Calculated properties

When the F self-interstitial ($\mathrm{F_{i}}$) in LiAuF$_{4}$ in C2/c is calculated with r²SCAN with HSE06 band edges, the trap level E$_{t}$ − E$_{v}$ (0/1−) is 2.34 eV and the trap depth E$_{c}$ − E$_{t}$ (0/1−) is 2.00 eV.
When the O self-interstitial ($\mathrm{O_{i}}$) in BaAl$_{4}$O$_{7}$ in Pnma is calculated with r²SCAN with HSE06 band edges (remark: further charges may be stable), the 0–0 transition energy for electron capture starting from charge state -1 is 3.30 eV, the structural relaxation energy after a defect of charge -1 captures an electron is 1.91 eV, the luminescence band maximum for radiative capture of an electron by the defect with charge -1 is 1.39 eV and the PL FWHM (300 K, electron capture, initial charge -1) is 0.90 eV.
We ran r²SCAN on PrRh3C(111) in #221 (top layer PrRh3, then C) and found that its work function φ is 3.9 eV.
When a random substitutional alloy of In$_{x}$Al$_{1-x}$P (x = 0.492) in F$\bar{4}$3m is calculated with r²SCAN+rVV10, the E$_{form}$ is -0.5 eV per atom.